Calculated properties

Task: estimate the DFT-r2SCAN result for He_i in Sr2Ta8O11 (#139).
Answer: E_bind (single He interstitial) -1.32 eV, ΔV_rel(He_i) 3.8 Å3 and difference in total cell magnetic moment (with minus without one interstitial He atom) 0.00 Bohr magnetons

Task: estimate the DFT-PBEsol result for interstitial He in CdRh2O4 (Fd-3m).
Answer: E_bind (single He interstitial) -1.06 eV, ΔV_rel(He_i) 2.4 Å3 and difference in total cell magnetic moment (with minus without one interstitial He atom) 0.00 Bohr magnetons

Task: estimate the DFT-PBEsol result for He_i in CaRh4Ge6 (#121).
Answer: E_bind (single He interstitial) -1.35 eV, ΔV_rel(He_i) 3.6 Å3 and difference in total cell magnetic moment (with minus without one interstitial He atom) 0.00 Bohr magnetons

Q: What does DFT-r2SCAN give for interstitial He in Y3Au2Ga3 (Cmcm) (remark: in a cell of 32 atoms)?
A: The E_bind (single He interstitial) is -1.22 eV and the ΔV_rel(He_i) is 1.3 Å3.

Task: estimate the DFT-r2SCAN result for He_i in Zr3C2 (#166).
Answer: E_bind (single He interstitial) -1.60 eV, ΔV_rel(He_i) 3.2 Å3 and difference in total cell magnetic moment (with minus without one interstitial He atom) 1.99 Bohr magnetons

Task: estimate the DFT-r2SCAN result for He_i in Sc3GeN2 (#194).
Answer: E_bind (single He interstitial) -2.26 eV, ΔV_rel(He_i) 7.6 Å3 and difference in total cell magnetic moment (with minus without one interstitial He atom) 0.00 Bohr magnetons

Q: What does DFT-r2SCAN give for interstitial He in InGaO2 (R-3m)?
A: The E_bind (single He interstitial) is -2.18 eV, the ΔV_rel(He_i) is 6.0 Å3 and the difference in total cell magnetic moment (with minus without one interstitial He atom) is 0.00 Bohr magnetons.

Task: estimate the DFT-r2SCAN result for He_i in V4GaC3 (#194).
Answer: E_bind (single He interstitial) -3.96 eV, ΔV_rel(He_i) 7.6 Å3 and difference in total cell magnetic moment (with minus without one interstitial He atom) 0.00 Bohr magnetons

Q: What does DFT-r2SCAN give for interstitial He in IrPSe (P213) (remark: in a cell of 12 atoms)?
A: The E_bind (single He interstitial) is -2.45 eV and the ΔV_rel(He_i) is 5.1 Å3.

Task: estimate the DFT-r2SCAN result for He_i in Hf2Ti3N4 (#164).
Answer: E_bind (single He interstitial) -2.56 eV, ΔV_rel(He_i) 3.6 Å3 and difference in total cell magnetic moment (with minus without one interstitial He atom) 0.00 Bohr magnetons

Task: estimate the DFT-r2SCAN result for interstitial He in Ni7PdSi8 (P-1).
Answer: E_bind (single He interstitial) -3.52 eV, ΔV_rel(He_i) 7.0 Å3 and difference in total cell magnetic moment (with minus without one interstitial He atom) 0.00 Bohr magnetons

Q: What does DFT-r2SCAN give for He_i in NbNiSi (#62)?
A: The E_bind (single He interstitial) is -4.26 eV, the ΔV_rel(He_i) is 6.4 Å3 and the difference in total cell magnetic moment (with minus without one interstitial He atom) is 0.00 Bohr magnetons.

Q: What does DFT-r2SCAN give for He_i in Hf4CN3 (#166)?
A: The E_bind (single He interstitial) is -4.13 eV, the ΔV_rel(He_i) is 5.4 Å3 and the difference in total cell magnetic moment (with minus without one interstitial He atom) is 0.00 Bohr magnetons.

Q: What does DFT-r2SCAN give for He_i in Fe2Pt (#141)?
A: The E_bind (single He interstitial) is -3.01 eV, the ΔV_rel(He_i) is 7.7 Å3 and the difference in total cell magnetic moment (with minus without one interstitial He atom) is -0.16 Bohr magnetons.

Q: What does DFT-r2SCAN give for interstitial He in Hf2ZrIrN (Cmcm) (remark: in a cell of 20 atoms)?
A: The E_bind (single He interstitial) is -2.82 eV and the ΔV_rel(He_i) is 4.9 Å3.

Task: estimate the DFT-r2SCAN result for He_i in rock-salt InP.
Answer: E_bind (single He interstitial) -1.83 eV, ΔV_rel(He_i) 8.4 Å3 and difference in total cell magnetic moment (with minus without one interstitial He atom) 0.00 Bohr magnetons

Q: What does DFT-r2SCAN give for He_i in Ti3NbC2 (#166)?
A: The E_bind (single He interstitial) is -1.95 eV, the ΔV_rel(He_i) is 4.3 Å3 and the difference in total cell magnetic moment (with minus without one interstitial He atom) is 0.00 Bohr magnetons.

Task: estimate the DFT-r2SCAN result for He_i in ScZr3N4 (#221).
Answer: E_bind (single He interstitial) -3.96 eV, ΔV_rel(He_i) 5.3 Å3 and difference in total cell magnetic moment (with minus without one interstitial He atom) 0.00 Bohr magnetons

Task: estimate the DFT-r2SCAN result for He_i in BaGdO2 (#166).
Answer: E_bind (single He interstitial) -1.48 eV, ΔV_rel(He_i) 6.6 Å3 and difference in total cell magnetic moment (with minus without one interstitial He atom) 0.16 Bohr magnetons

Q: What does DFT-r2SCAN give for interstitial He in Mo3Si4 (I4/mmm)?
A: The E_bind (single He interstitial) is -5.17 eV, the ΔV_rel(He_i) is 6.5 Å3 and the difference in total cell magnetic moment (with minus without one interstitial He atom) is 0.00 Bohr magnetons.

Q: What does DFT-r2SCAN give for interstitial He in ScHf5N6 (C2/m) (remark: in a cell of 12 atoms)?
A: The E_bind (single He interstitial) is -3.99 eV and the ΔV_rel(He_i) is 5.3 Å3.

Task: estimate the DFT-r2SCAN result for He_i in FeGa (#166).
Answer: E_bind (single He interstitial) -3.15 eV, ΔV_rel(He_i) 10.6 Å3 and difference in total cell magnetic moment (with minus without one interstitial He atom) 0.00 Bohr magnetons

Task: estimate the DFT-r2SCAN result for He_i in TaW7 (#123).
Answer: E_bind (single He interstitial) -5.73 eV, ΔV_rel(He_i) 6.3 Å3 and difference in total cell magnetic moment (with minus without one interstitial He atom) 0.00 Bohr magnetons

Task: estimate the DFT-r2SCAN result for He_i in Nb2V2C3 (#12).
Answer: E_bind (single He interstitial) -3.09 eV, ΔV_rel(He_i) 5.8 Å3 and difference in total cell magnetic moment (with minus without one interstitial He atom) 0.00 Bohr magnetons

Task: estimate the DFT-r2SCAN result for He_i in SrAg9Ga2 (#141).
Answer: E_bind (single He interstitial) -1.40 eV, ΔV_rel(He_i) 10.8 Å3 and difference in total cell magnetic moment (with minus without one interstitial He atom) 0.00 Bohr magnetons

Q: What does DFT-r2SCAN give for He_i in CaCu2O4 (#88)?
A: The E_bind (single He interstitial) is -1.80 eV, the ΔV_rel(He_i) is 7.2 Å3 and the difference in total cell magnetic moment (with minus without one interstitial He atom) is 0.00 Bohr magnetons.

Task: estimate the DFT-PBEsol result for He_i in Ta3Al2C (#213).
Answer: E_bind (single He interstitial) -4.12 eV, ΔV_rel(He_i) 5.8 Å3 and difference in total cell magnetic moment (with minus without one interstitial He atom) 0.00 Bohr magnetons

Q: What does DFT-r2SCAN give for interstitial He in CaNbO3 (Pnma)?
A: The E_bind (single He interstitial) is -1.48 eV, the ΔV_rel(He_i) is 4.7 Å3 and the difference in total cell magnetic moment (with minus without one interstitial He atom) is 0.14 Bohr magnetons.

Task: estimate the DFT-r2SCAN result for interstitial He in Hf8N5 (P-4m2).
Answer: E_bind (single He interstitial) -3.26 eV, ΔV_rel(He_i) 4.0 Å3 and difference in total cell magnetic moment (with minus without one interstitial He atom) 0.00 Bohr magnetons

Q: What does DFT-r2SCAN give for interstitial He in CoAl5 (I4/mcm)?
A: The E_bind (single He interstitial) is -2.21 eV, the ΔV_rel(He_i) is 7.3 Å3 and the difference in total cell magnetic moment (with minus without one interstitial He atom) is 0.00 Bohr magnetons.

Task: estimate the DFT-r2SCAN result for He_i in ScHf2N3 (#164).
Answer: E_bind (single He interstitial) -3.61 eV, ΔV_rel(He_i) 5.2 Å3 and difference in total cell magnetic moment (with minus without one interstitial He atom) 0.00 Bohr magnetons

Task: estimate the DFT-r2SCAN result for He_i in NiAs-type AlP.
Answer: E_bind (single He interstitial) -2.21 eV, ΔV_rel(He_i) 7.1 Å3 and difference in total cell magnetic moment (with minus without one interstitial He atom) 0.00 Bohr magnetons